Computed values

Calculations on a two-dimensional crystal of monoclinic VCl₃ (space group C2/m) (2 monolayers) with DFT-LDA yield a density of states within about 0.2 eV of the Fermi energy of 0.995 states/eV per atom, a spin polarisation near the Fermi level of 100 % and a maximum local spin moment of 1.795 μ_B.
With r2SCAN meta-GGA, we obtain for a (101̄1) slab of trigonal Ba₃Sr₂In₄ (space group P3̄m1) (film thickness 18.4 Å) a density of states within about 0.2 eV of the Fermi energy of 0.680 states/eV per atom.
With DFT-LDA, we obtain for a (001) slab of rock-salt GaTe (film thickness 8.7 Å) a density of states within about 0.2 eV of the Fermi energy of 0.437 states/eV per atom.
With r2SCAN meta-GGA, we obtain for a (100) slab of orthorhombic HfNiGe (space group Pnma) (film thickness 12.9 Å) a density of states within about 0.2 eV of the Fermi energy of 0.415 states/eV per atom.
With DFT (PBEsol), we obtain for the (0001) surface of Ti2VMo2 (space group R-3m) (4.5 Å film) a density of states within about 0.2 eV of the Fermi energy of 1.040 states/eV per atom.
With DFT (PBEsol), we obtain for tetragonal Sc₂FeAg (space group P4/mmm) a density of states within about 0.2 eV of the Fermi energy of 0.538 states/eV per atom and a mean Fermi velocity ⟨vF⟩ of 4.422 10⁵ m/s.
With r2SCAN meta-GGA, we obtain for a (100) slab of tetragonal Ti₂PdSi₂ (space group P4/mbm) (film thickness 9.3 Å) a density of states within about 0.2 eV of the Fermi energy of 0.759 states/eV per atom.
Calculations on the (100) surface of La3Ni2N3P2 (space group I4/mmm) (7.5 Å film) with HSE06 hybrid DFT yield a density of states within about 0.2 eV of the Fermi energy of 0.316 states/eV per atom.
Calculations on a (0001) slab of trigonal Mg₄Rh₂Ag₃ (space group P3̄m1) (film thickness 8.4 Å) with r2SCAN+rVV10 yield a density of states within about 0.2 eV of the Fermi energy of 0.349 states/eV per atom.
Calculations on monoclinic Ca₂GaAl₂ (space group C2/m) with BEEF-vdW yield a density of states within about 0.2 eV of the Fermi energy of 0.463 states/eV per atom.
With PBEsol+SOC, we obtain for Co2PtNi3 (space group Amm2) a density of states within about 0.2 eV of the Fermi energy of 1.188 states/eV per atom, a maximum local spin moment of 1.789 μ_B and a largest magnitude of the atomic orbital moment μL of 0.095 μ_B.
With r2SCAN+D3(BJ), we obtain for monoclinic Ti₃MoC₄ (space group C2/m) a density of states within about 0.2 eV of the Fermi energy of 0.308 states/eV per atom.
Calculations on a (101) slab of tetragonal HfTa₄Nb₅ (space group P4/mmm) (film thickness 9.7 Å) with HISS yield a density of states within about 0.2 eV of the Fermi energy of 0.805 states/eV per atom.
With WC, we obtain for a (100) slab of tetragonal SrAu₂Al₂ (space group P4/nmm) (film thickness 4.4 Å) (remark: doubtful) a density of states within about 0.2 eV of the Fermi energy of 0.523 states/eV per atom.
With DFT-LDA, we obtain for a (110) slab of tetragonal RuIr₃ (space group P4/mmm) (film thickness 5.7 Å) (remark: doubtful) a density of states within about 0.2 eV of the Fermi energy of 1.271 states/eV per atom.
With HSE06 hybrid DFT, we obtain for a film with its surfaces parallel to the (100) planes of Fe₄Pd₄Ni₅ (about 9 Å thick, orientation given in the ordered crystal's axes, with cobalt in place of the outermost iron) (remark: doubtful: the cells may be in different spin or electronic states, so their differences needn't come from the stated change) a density of states within about 0.2 eV of the Fermi energy of 0.224 states/eV per atom and a spin polarisation near the Fermi level of -37.08 %.
With TM, we obtain for a (100) slab of tetragonal Zr₂InAl (space group I4̄m2) (film thickness 10.4 Å) a density of states within about 0.2 eV of the Fermi energy of 0.855 states/eV per atom.
Calculations on a film with its surfaces parallel to the (100) planes of ScPd₅Ag₂ (~8 Å thick ({110} of the parent tetragonal lattice), outermost Ag replaced by Cu) with HSE06 hybrid DFT yield a density of states within about 0.2 eV of the Fermi energy of 0.271 states/eV per atom.
Calculations on a two-dimensional crystal of monoclinic Ti₂STe₃ (space group Pm) (2 monolayers) with r2SCAN+rVV10 yield a density of states within about 0.2 eV of the Fermi energy of 0.332 states/eV per atom.
Calculations on a (100) slab of tetragonal Zr₂TiSi₂ (space group P4/mbm) (film thickness 13.6 Å) with HISS yield a density of states within about 0.2 eV of the Fermi energy of 0.587 states/eV per atom.
With DFT-LDA, we obtain for the (100) surface of TlInSe (space group C2/m) (16.2 Å film) a density of states within about 0.2 eV of the Fermi energy of 0.133 states/eV per atom.
With r2SCAN meta-GGA, we obtain for a (101̄0) slab of hexagonal MgCu₃Zn₂ (space group P6₃/mmc) (film thickness 3.6 Å) (remark: doubtful) a density of states within about 0.2 eV of the Fermi energy of 0.306 states/eV per atom.
Calculations on a (101̄0) slab of rhombohedral Mg₅In (space group R32) (film thickness 9.5 Å) with WC yield a density of states within about 0.2 eV of the Fermi energy of 0.423 states/eV per atom.
With HSE06 hybrid DFT, we obtain for a film with its surfaces parallel to the (100) planes of RuZn₃ (≈7-Å-thick layer) a density of states within about 0.2 eV of the Fermi energy of 0.458 states/eV per atom.
With HSE06 hybrid DFT, we obtain for a (112̄0) slab of trigonal HfTi₂MoN₄ (space group P3̄m1) (film thickness 4.4 Å) a density of states within about 0.2 eV of the Fermi energy of 0.387 states/eV per atom.
Calculations on a (001) slab of orthorhombic Hf₂CuSi₄ (space group Cmcm) (film thickness 5.5 Å) with DFT (PBEsol) (remark: doubtful) yield a density of states within about 0.2 eV of the Fermi energy of 0.583 states/eV per atom.
Calculations on rhombohedral Mn₂ZnC (space group R3̄m) with DFT (PBEsol) yield a density of states within about 0.2 eV of the Fermi energy of 0.610 states/eV per atom, a mean Fermi velocity ⟨vF⟩ of 2.375 10⁵ m/s, a spin polarisation near the Fermi level of 9.27 %, a Hill shear modulus of 81.83 GPa, a Young's modulus (Voigt–Reuss–Hill average) of 210.4 GPa and a stiffness matrix element C11 of 281.5 GPa.
With DFT (PBEsol), we obtain for the (100) surface of La2Rh2Au (space group P4/mbm) (11.1 Å film) a density of states within about 0.2 eV of the Fermi energy of 0.529 states/eV per atom.
With optB88-vdW, we obtain for a sheet of TiSe2 (space group R-3m) (3 layers) a density of states within about 0.2 eV of the Fermi energy of 0.290 states/eV per atom.
Calculations on a (101̄1) slab of rhombohedral Au₆Cu₇ (space group R3̄m) (film thickness 4.2 Å) with HSE06 hybrid DFT (remark: doubtful) yield a density of states within about 0.2 eV of the Fermi energy of 0.225 states/eV per atom.
With rMS-RPBEl, we obtain for a film with its surfaces parallel to the (010) planes of Hf₂ZrIn₃ (~13 Å thick ({110} of the parent tetragonal lattice), outermost In replaced by Ga) a density of states within about 0.2 eV of the Fermi energy of 0.663 states/eV per atom.
With DFT-LDA, we obtain for a (100) slab of tetragonal YRh₂Zn₄ (space group P4₂/mnm) (film thickness 14.7 Å) a density of states within about 0.2 eV of the Fermi energy of 0.377 states/eV per atom.